First-principles data

formula & symmetry & case & theory & remark & result \\
\hline
alpha-Al2O3 & R-3c & interstitial Cu, charge +2, spin 1/2, about Ci symmetry, nucleus: Cu with 6 O at 1.93 to 2.06 Å and 2 Al at 2.25 Å, part of the defect and with the most spin & PBEsol on HSE06 geometries & transition-metal guests' couplings missed their lab check; the orbital term is left out, and may be large & axial ⁶³Cu hyperfine coupling b (A∥ = a + 2b) -224 MHz \\
amorphous 2:1:2 indium-gallium-zinc oxide & - & O atom (of a hydroxyl; neighbours Zn at 1.93 Å (which has 4 O), Zn at 2.07 Å (4 O), In at 2.43 Å (5 O); H at 0.979 Å; 0.98 Å from the defect) at interstitial H (charge +1; as a hydroxyl; nearest metals Zn at 2.4 Å, Zn at 2.5 Å, In at 2.8 Å, Ga at 3.0 Å and In at 3.1 Å) & r2SCAN meta-GGA & not checked against measurements; a learned potential made the glass; without the cell's charged background, about 0.2 eV higher per unit of positive charge; with the core hole its sign may differ & initial-state O 1s binding-energy shift (relative to its element's mean in the defect-free film) 1.07 eV; initial-state O 1s binding-energy shift (relative to the same atom without the defect) 1.84 eV \\
Sr-doped tetragonal (P42/nmc) HfO₂ with Sr on 3.12% of cation sites and compensating vacancies on 1.56% of O sites & - & stress-free, Hf₃₁SrO₆₃ SQS supercell, one configuration & GGA-PBEsol & not checked against measurements; the tetragonal cell is distorted, and is tetragonal only on average & calculated band gap (counting any defect levels) 4.20 eV \\
O-loss channel forming WOS⁻ in DEA to gaseous WO₂S & - & - & B2GP-PLYP-D3(BJ)//ωB97X-D3(BJ) & not checked against measurements & thermochemical threshold energy at 0 K 4.53 eV \\
Mo₃Si (trimolybdenum silicide) & Pm-3n & Pt-on-Mo substitution & PBEsol + defect scattering theory & not checked against measurements & residual resistivity in the dilute limit 20.4 μΩ cm per at.% \\
a-HfO₂ (6.7 OH/nm²) & - & dichlorobis(cyclopentadienyl)hafnium adsorbed on a full inhibitor layer of aniline (bound by aniline + OH* → C6H6N* + H2O; 4.2 per nm²), 1.19 nm² supercell, gas pressure 10 Pa & transition-state theory on optB88-vdW//r2SCAN+rVV10 & not checked against measurements; one patch of a glass that a learned potential made; with estimated vibrations & log10 of the equilibrium fractional coverage by the intact molecule, ignoring reactions (250 °C) -6.0 \\
gaseous RhOI & - & name: iodooxorhodium & ωB97X-D3(BJ) & - & harmonic wavenumber (mode 1 of 3 in ascending order) 108 cm-1; harmonic wavenumber (mode 2 of 3 in ascending order) 245 cm-1; harmonic wavenumber (mode 3 of 3 in ascending order) 1006 cm-1 \\
aqueous [Pt(NH3)3(H2O)]²⁺ & - & square planar, singlet & B3LYP-D4/C-PCM with no outer waters & - & highest harmonic wavenumber 3778 cm-1 \\
quartz (silica) & P3₂21 & interstitial O paired with a Ge-on-Si substitution, Q = +2, S = 1, ~C1 & r2SCAN on HSE06 geometries & such values missed their lab check; not corrected for spin contamination; values under 150 MHz may be the supercell's & zero-field splitting D (spin-spin part only) 57601 MHz; size of the zero-field splitting E (spin-spin part only) 112 MHz \\
CNC(CH₃)(O)NC on the (111) surface of nickel & - & - & optB88-vdW//rev-vdW-DF2 & the same calculation in rev-vdW-DF2 missed its lab check & formation energy (against CH4(g), NH3(g), H2O(g) and H2(g)) 6.15 eV \\
rutile TiO2 with 2 Sc for Ti and 1 O vacancy in 8 formula units & - & lowest arrangement found, stress-free, space group Imm2 & r2SCAN+rVV10 & not checked against measurements & mean bond length of Ti 1.913 Å; shortest bond of Ti 1.762 Å; effective coordination number of Ti 5.2; largest displacement of Ti from its ideal site 0.41 Å; mean bond length of Sc 2.101 Å; shortest bond of Sc 2.078 Å \\
gaseous SiBr4 & - & from the crystal with space group P21/c, 4 formula units per primitive cell & rev-vdW-DF2 & - & dipole moment 0.00 D; lowest harmonic wavenumber 81 cm-1; mean Si-Br bond length 2.211 Å \\
gaseous In(OAc)3⁻ & - & doublet, anion of: tris(acetato)indium & ωB97X-D3(BJ) & - & Hirshfeld charge on the In atom 0.52 e; Hirshfeld charge on each acetato ligand -0.51 e; Hirshfeld spin population on the In atom 0.70; Hirshfeld spin population on each acetato ligand 0.10 \\
O vacancy in the vicinity of the a-InGa₃Zn₂O₈/a-Al₂O₃ interface & - & at a depth of 1.9 Å in amorphous Al₂O₃ from interface 2, 2-fold coordinated by Al & HSE06 hybrid DFT & one site in one model & net spin moment (charge state +1) 1 μB; shortest distance across the vacancy, Al-Al (charge state +1) 4.07 Å; largest Hirshfeld spin of one atom, on Al (charge state +1) 0.50 μB \\
amorphous 4:2:3 indium-gallium-zinc oxide & - & O atom (of a hydroxyl; neighbours Ga at 1.90 Å (which has 5 O), Zn at 1.96 Å (4 O); H at 0.981 Å; 0.98 Å from the defect) at interstitial H (charge -1; as a hydroxyl; nearest metals Zn at 2.4 Å, Ga at 2.5 Å, Zn at 3.0 Å, In at 3.2 Å and Ga at 3.3 Å) & r2SCAN meta-GGA & not checked against measurements; a learned potential made the glass; it may ionize in a larger cell; metals trap two of the electrons, and in HSE06 such forms are almost never as stable as charge +1; includes a lasting rearrangement of the glass; without the cell's charged background, about 0.2 eV higher per unit of positive charge; with the core hole its sign may differ & initial-state O 1s binding-energy shift (relative to its element's mean in the defect-free film) 0.69 eV; initial-state O 1s binding-energy shift (relative to the same atom without the defect) 0.65 eV \\
amorphous Ga-Zn oxide (Ga:Zn = 1:1) & - & Zn atom (bonded to 4 O; to 5 O without the defect; 2.61 Å from the defect) at interstitial H (charge -1; as a hydroxyl; nearest metals Ga at 2.2 Å, Ga at 2.4 Å, Zn at 2.4 Å, Zn at 2.6 Å and Zn at 2.7 Å) & r2SCAN meta-GGA & such values missed their lab check; a learned potential made the glass; metals trap two of the electrons, and in HSE06 such forms are almost never as stable as charge +1; includes a lasting rearrangement of the glass & quadrupole coupling C_Q of ⁶⁷Zn 15.4 MHz; field-gradient asymmetry η 0.18 \\
AlN(10-10) slab with a single H adsorbed on every top-layer N and a single NH₂ on every top-layer Al & - & band of the Al-N stretch of NH2 bonded to Al (mixed with the motion of the slab's own bonds; one mode per cell) at the reacting site after the step N-H* + SiMe3(NMe2) → N-SiMe3* + HNMe2, cell area 0.9 nm² & r2SCAN+rVV10 & not checked against measurements; the product may have lower forms & infrared intensity (per cell, field normal to the surface) 21 km/mol \\
pristine Mo(110) & - & C atom (bonded to 3 H and C; one of 3 alike) of intact adsorbed (2,4-dimethylpentadienyl)(ethylcyclopentadienyl)ruthenium, coverage = 0.89/nm2 & PBEsol ΔSCF on r2SCAN+rVV10 geometries & not checked against measurements; partly dissociated, with a bond stretched by over 18%; the hole is probably overscreened in this small cell; a charge-transfer final state, so the main line may lie higher & core-level C 1s binding-energy shift (relative to C bonded to 3 H and C in gaseous Ru(EtCp)(dmpd), 1.52 Å from its heavy neighbour, after adding the adsorbate-free surface's work function) 0.35 eV \\
dissociation of adsorbed CH₃NH into CH₃N* and H* on Si-terminated CoSi₂(111) & - & - & rev-vdW-DF2 & not checked against measurements & reaction energy (each species adsorbed separately) 0.75 eV \\
Ru(0001), with a quarter layer of O in hcp hollows (2×2) & - & C atom (in C6H18HfN3; bonded to 3 H and N; one of 6 alike) of the adsorbed product of the step Hf(NMe2)4 → Hf(NMe2)3* + NMe2*, coverage 0.99 per nm² & r2SCAN on r2SCAN+rVV10 geometries & the product may have lower forms & Bader charge of C (ground state) 0.33 e; Bader charge of C (with the core hole, counting its charge) -0.76 e; adsorbate's gain of Bader electrons with the core hole (which overstates the charge transfer) 0.52; range of the initial-state C 1s shifts over the like atoms (highest less lowest) 0.21 eV \\
bare Cu(111) surface & - & reaction MoCl5 → MoCl4* + Cl* at a full inhibitor layer of butylphosphonic acid (bound by BuPO3H2 → PC4H10O3* + ½ H2; 5.4 per nm²), less one molecule per cell,, 1.48 nm² supercell, gas pressure 10 Pa & transition-state theory on rev-vdW-DF2//r2SCAN+rVV10 & not checked against measurements; each molecule is taken to wait as the bound ion; from a constrained structure, not a true saddle; the inhibitors move aside, over an unknown barrier; the reference layer relaxed to a lower form; the top may be a constrained point on the way into the layer; with estimated vibrations & log10 of the reverse rate constant in s⁻¹ (400 °C) 4.8 \\
amorphous 3:1:2 indium-gallium-zinc oxide & - & O atom (bonded to 2 In and 2 Zn; 3.30 Å from the defect) at an O vacancy (charge +2; the missing O was bonded to 1 In, 1 Ga and 2 Zn; nearest metals Zn at 2.0 Å, Zn at 2.3 Å, In at 2.6 Å, Ga at 2.6 Å and In at 3.3 Å) & LAK on r2SCAN geometries & such values missed their lab check; a learned potential made the glass; the sign means little, as η is near 1 & quadrupole coupling C_Q of ¹⁷O -1.16 MHz \\
glassy Ga₂O₃ & - & O atom (bonded to 3 Ga; 3.82 Å from the defect) at interstitial H (charge +1; as a hydroxyl; nearest metals Ga at 2.4 Å, Ga at 2.5 Å, Ga at 2.6 Å, Ga at 2.6 Å and Ga at 2.7 Å) & r2SCAN meta-GGA & not checked against measurements; a learned potential made the glass; without the cell's charged background, about 0.2 eV higher per unit of positive charge; with the core hole its sign may differ & initial-state O 1s binding-energy shift (relative to its element's mean in the defect-free film) 0.17 eV; initial-state O 1s binding-energy shift (relative to the same atom without the defect) 0.12 eV \\
sinoite (disilicon dinitride oxide) & - & Mg interstitial & HSE06 hybrid DFT & a lower state may be missing; the carriers may be the host's own; the host's gap may be too narrow; this method missed its lab check & transition level above valence band (+2/0) 4.31 eV; transition level below conduction band (+2/0) 2.29 eV \\